We ran PBEsol on K$_4$Na$_5$Lu$_9$O$_{18}$ (C2/m, no. 12) and found that its atomic volume is 14 Å^3/atom.
We ran r2SCAN on BaBe3O4H (Pmn21) and found that its net magnetic moment μ is 0.0 μB/atom.